Crystal	Symmetry	Theory	Result
C<sub>22</sub>H<sub>16</sub>N<sub>2</sub>O<sub>14</sub>	#2	HSE06	calculated least direct gap 3.86 eV; calculated band gap with spin-orbit coupling 3.86 eV
KAgCO<sub>3</sub>	#73	r²SCAN shifted to the HSE06 gap	refractive index at 589 nm (along a) 1.82; refractive index at 589 nm (along b) 1.85; refractive index at 589 nm (along c) 1.89
InSnMoO<sub>6</sub>	#102	r²SCAN+U	electron effective mass 2.40 electron masses
Ba<sub>2</sub>LuInSe<sub>5</sub>	#36	r²SCAN+rVV10	electron mass (along a) 0.18 m_e; electron mass (along c) 0.29 m_e; electron mass (along b) 0.52 m_e